SOGGA run on Ga₅PAs₂Sb₂ (space group Imm2, orthorhombic) finished: calculated smallest direct gap = 0.250 eV
DFT-LDA run on KFrI₂ (space group R3̄m, rhombohedral), biaxially strained by -1.5% in the (0001) plane finished: calculated smallest direct gap = 3.271 eV
HSE12s run on Ta₂BaO₆ (space group P3̄1m, trigonal) finished: calculated smallest direct gap = 6.434 eV [experimental value: Ta2BaO6 (tetragonal, P4/mbm): band gap 3.8 eV]
hybrid DFT (HSE06) run on MgZn5Se6 (space group Pmm2) finished: calculated smallest direct gap = 2.576 eV
hybrid DFT (HSE06) run on CsAgHfF6 (space group P312) finished: calculated smallest direct gap = 5.460 eV
DFT (r2SCAN) run on GaYOSe₂ (space group P4/nmm, tetragonal) finished: calculated smallest direct gap = 1.206 eV
LAK run on GaIn4P2As3 (space group Imm2), +3% biaxial strain in the (001) plane, other dimensions held finished: calculated smallest direct gap = 0.618 eV
hybrid DFT (HSE06) run on ScNaS₂O₈ (space group P3̄m1, trigonal) finished: calculated smallest direct gap = 6.136 eV
DFT (r2SCAN) run on In3Al2GaSb6 (space group P31m) finished: calculated smallest direct gap = 0.496 eV
HISS+SOC run on Cu₂K₂SSe (space group Amm2, orthorhombic) finished: calculated smallest direct gap = 3.039 eV
DFT-LDA run on CaBeZn2S4 (space group P3m1) finished: calculated smallest direct gap = 2.205 eV
HLE17 run on Pb₄SSe₂Te (space group P4/mmm, tetragonal), +1% biaxial (001) strain at constant perpendicular cell length finished: calculated smallest direct gap = 0.921 eV
mTASK run on AlInSc₂N₄ (space group P2/m, monoclinic), under uniaxial strain of +3.6% in the [100] direction finished: calculated smallest direct gap = 2.562 eV
DFT (PBEsol) run on Ga₃AlP₂Sb₂ (space group C2, monoclinic), biaxially strained by -2% in the (100) plane finished: calculated smallest direct gap = 1.157 eV
hybrid DFT (HSE06) run on HgBe₂SSe₂ (space group Cmc2₁, orthorhombic) finished: calculated smallest direct gap = 2.811 eV
DFT (r2SCAN) run on HgCd₂MgSe₄ (space group Pmm2, orthorhombic) finished: calculated smallest direct gap = 0.948 eV
revPBE0+SOC run on Sc₄HgAs₄Se (space group R3m, rhombohedral), +3% strain along [112̄0], no Poisson relaxation finished: calculated smallest direct gap = 2.737 eV
HLE17 run on Sc2In2AlN5 (space group R-3m) finished: calculated smallest direct gap = 2.123 eV
hybrid DFT (HSE06) run on ordered In₀.₆₂₅Ga₀.₃₇₅As (space group R3m, rhombohedral) finished: calculated smallest direct gap = 0.396 eV
HISS+SOC run on InNaRb₂F₆ (space group I4/m, tetragonal), +3.6% biaxial (110) strain at constant perpendicular cell length finished: calculated smallest direct gap = 8.623 eV
DFT-LDA run on HgCd₂Mg₂Te₅ (space group Imm2, orthorhombic), biaxially strained by +0.8% in the (100) plane finished: calculated smallest direct gap = 0.753 eV
r2SCAN+D4 run on InAl3AsSb3 (space group Cm), +3% biaxial strain in the (001) plane finished: calculated smallest direct gap = 0.551 eV
DFT (r2SCAN) run on BaSb₂Al₂O₇ (space group R32, rhombohedral), under uniaxial strain of +1.2% in the [112̄0] direction finished: calculated smallest direct gap = 3.990 eV
hybrid DFT (HSE06) run on Pb₆S₅Te (space group C2/m, monoclinic) finished: calculated smallest direct gap = 0.919 eV
PBE0-1/3 run on ordered GaP₀.₅As₀.₅ (space group P3m1, trigonal), +1.12% [112̄0]/[11̄00] shear strain finished: calculated smallest direct gap = 2.722 eV [experimental value: GaP0.5As0.5 (alloy, F-43m): smallest direct gap 2.04 eV (polycrystal, 1e+17 carriers per cm³, 300 K, electroreflectance)]
hybrid DFT (HSE06) run on NaSr2AcTe2Se2 (space group P2/m), +3% uniaxial strain along [010] finished: calculated smallest direct gap = 2.043 eV
GW (G₀W₀@HSE06) run on GaCdInF₆ (space group P312, trigonal), biaxially strained by +1.2% in the (0001) plane finished: calculated smallest direct gap = 6.114 eV
hybrid DFT (HSE06) run on GaAgMg₂Te₄ (space group I4̄2m, tetragonal), under uniaxial strain of +3% in the [001] direction finished: calculated smallest direct gap = 2.122 eV, energy relative to the unstrained cell = 2.457 meV/atom, uniaxial stress, positive in tension = 0.847 GPa
B3LYP run on PtSn₃S₃Se₅ (space group P3m1, trigonal) finished: calculated smallest direct gap = 1.901 eV
DFT (PBEsol) run on SiGe (space group Pnnm) finished: calculated smallest direct gap = 0.412 eV
hybrid DFT (HSE06) run on YCuOSe (space group P4/nmm), at 5 GPa finished: calculated smallest direct gap = 2.654 eV [experimental value: YCuOSe (tetragonal, P4/nmm) at ambient pressure: optical gap 2.58 eV (powder, direct, diffuse reflection)]
hybrid DFT (HSE06) run on Rb2HfBrI5 (space group I4mm) finished: calculated smallest direct gap = 3.031 eV